compound  symmetry  system  theory  remark  result
SnGeSSe3  P21/m  +4.5% biaxial strain in the (100) plane, other dimensions held  optPBE-vdW  -  E(ε) − E(0) 36.87 meV per atom; average in-plane normal stress (+ tensile, − compressive) 4.719 GPa
MnGa4  Im-3m  +3% shear strain between [110] and [001]  HISS  not the ground state; doubtful  E(ε) − E(0) 2.084 meV per atom; shear stress 1.157 GPa
monoclinic ordered Hf₀.₅Zr₀.₅Mo₂O₈  Pm  +1.6% biaxial strain in the (001) plane, other dimensions held  PET-OMAD-S (machine-learned potential)  -  E(ε) − E(0) 3.587 meV per atom; average in-plane normal stress (+ tensile, − compressive) 1.823 GPa
hexagonal ordered Cu₅Al₀.₅In₀.₅  P6̄2m  +1% biaxial strain in the (0001) plane  PET-OMat-S (machine-learned potential)  -  E(ε) − E(0) 1.791 meV per atom; average in-plane normal stress (+ tensile, − compressive) 2.207 GPa
B2 iron monosilicide  -  +0.5% biaxial strain in the (111) plane  r2SCAN+rVV10  -  E(ε) − E(0) 0.652 meV per atom; average in-plane normal stress (+ tensile, − compressive) 2.069 GPa
orthorhombic Zr₂HfN  Immm  -1.5% biaxial strain in the (001) plane  PET-OMat-S (machine-learned potential)  -  E(ε) − E(0) 7.898 meV per atom; average in-plane normal stress (+ tensile, − compressive) -4.826 GPa
triclinic NiMo₂W₂  P1  +1.5% biaxial strain in the (001) plane, other dimensions held  EAM (force field)  -  E(ε) − E(0) 11.70 meV per atom; average in-plane normal stress (+ tensile, − compressive) 8.033 GPa
C18H14O2Se2  P-1  +3% biaxial strain in the (001) plane, other dimensions held  r2SCAN+D3(BJ)  -  E(ε) − E(0) 1.726 meV per atom; average in-plane normal stress (+ tensile, − compressive) 0.745 GPa
MnCo4Te6  R-3  -3% biaxial strain in the (0001) plane  DFT-PBEsol  not the ground state; doubtful  E(ε) − E(0) 15.60 meV per atom
tetragonal CdBa₂N₂  I4/mmm  -0.5% uniaxial strain along [110]  DFT-PBEsol  -  E(ε) − E(0) 0.174 meV per atom; uniaxial stress (tension positive) -0.413 GPa
rhombohedral carbon  R3̄m  +1% uniaxial strain along [0001]  vdW-DF3-opt1  -  E(ε) − E(0) -0.048 meV per atom; uniaxial stress (tension positive) 0.408 GPa
orthorhombic TiSe₅  Cmcm  +2.4% biaxial strain in the (010) plane, other dimensions held  r2SCAN+D3(BJ)  -  E(ε) − E(0) 10.92 meV per atom; average in-plane normal stress (+ tensile, − compressive) 2.998 GPa
Ta2Cr2AlC3  P63/mmc  +1% biaxial strain in the (0001) plane, other dimensions held  PET-OMat-S (machine-learned potential)  -  E(ε) − E(0) 3.785 meV per atom; average in-plane normal stress (+ tensile, − compressive) 5.107 GPa
monoclinic ordered Cd₀.₄Hg₀.₄Zn₀.₂Se₀.₆S₀.₄  Cm  +2% biaxial strain in the (100) plane, other dimensions held  DFT-PBEsol  -  E(ε) − E(0) 7.467 meV per atom; average in-plane normal stress (+ tensile, − compressive) 2.364 GPa
monoclinic hafnium dioxide  P2₁/c  +4.5% shear strain between [010] and [001]  DFT-r2SCAN  -  E(ε) − E(0) 7.515 meV per atom; shear stress 4.652 GPa
CuInTe2  I-42d  +2% biaxial strain in the (001) plane  DFT-r2SCAN  -  E(ε) − E(0) 4.222 meV per atom; average in-plane normal stress (+ tensile, − compressive) 1.133 GPa